DFT results

Compound, System, Theory, Remark, Stable charge state at the VBM of amorphous Al2O3 [e], "q(EF = E_CBM), a-Al2O3 [e]"
"near-interfacial V_O in an amorphous Al2O3/SiO2 bilayer, both layers amorphous", "5.4 Å deep in the a-Al2O3 layer measured from interface 2, bonded to 2 Al", HSE06 hybrid DFT, one site in one model; shallow levels aren't counted; a nearby site is lower; a lower state of another sort isn't counted; includes a wider rearrangement of the stack; a lower structure may be missing, 2, 0.00